Within DFT (PBE), NiCu3 (R-3m) (-0.5% biaxial strain in the (0001) plane) (remark: doubtful) is found to have a mean in-plane stress, positive in tension of -1.553 GPa.
Within DFT (PBEsol), TaNbN2 (P-6) is found to have a lattice constant a of 5.189 Å, a lattice constant c of 5.786 Å, a density of 11.15 g/cm³ and a mean distance to the nearest neighbour of 2.075 Å.
Ti3Ta3Al2C4 (P-3m1) (-1.2% biaxial strain in the (0001) plane) was studied in MACE-MPA-0 (machine-learned potential), where its energy relative to the unstrained cell equals 5.161 meV/atom and its mean in-plane stress, positive in tension equals -5.454 GPa.
Within DFT (PBEsol), PtPdNi2Ge4 (Pm) (biaxially strained by -1.2% in the (001) plane) is found to have a lattice constant a of 5.474 Å, a lattice constant b of 3.480 Å, a lattice constant c of 6.044 Å, a density of 10.23 g/cm³, a mean distance to the nearest neighbour of 2.386 Å and a shortest distance from Ge to its first shell of neighbours of 2.361 Å.
Within WC, GaAl7As8 (C2/m) (-0.75% uniaxial strain parallel to [100]) is found to have a density of states within about 0.4 eV of the Fermi level of 0.225 states/eV per atom.
Be (P63/mmc) was studied in DFT (PBEsol), where its lattice constant a equals 2.257 Å, its lattice constant c equals 3.560 Å, its density equals 1.905 g/cm³ and its mean distance to the nearest neighbour equals 2.206 Å. In experiments on it, a = 2.29, c = 3.58 Å (hcp, 298 K) and the density is 1850 kg/m³ (at STP).
Within r2SCAN meta-GGA, Cd2Bi (P6/mmm) (constrained to the In2Bi lattice) is found to have a mean Fermi velocity of 8.665 10⁵ m/s.
1T-HfS2 (under uniaxial strain of +2% in the [11-20] direction, other dimensions fixed) was studied in PBE+D3(BJ), where its energy relative to the unstrained cell equals 3.626 meV/atom and its uniaxial stress, positive in tension equals 2.778 GPa.
LuYAl2O6 (Fm-3m) was studied in DFT-LDA, where its theoretical smallest direct gap equals 2.887 eV.
Within DFT (PBEsol), GaAlO3 (R32) (biaxially strained by +1% in the (0001) plane) is found to have a static dielectric constant of 13.2.
Within DFT (PBEsol), NaLiTiMoO6 (R3) is found to have a volume of 10.8 Å³ per atom.
Within GW (G₀W₀@PBE), ZrO2 (P42/nmc) (biaxially strained by -0.75% in the (110) plane) is found to have a theoretical smallest direct gap of 5.553 eV. Experimentally, ZrO2 (tetragonal, P42/nmc) has a smallest direct gap of 5.87 eV (film, nanostructure, 5 nm layers in Al2O3 nanolaminate, Al2O3 absorption subtracted, optical transmission and reflection).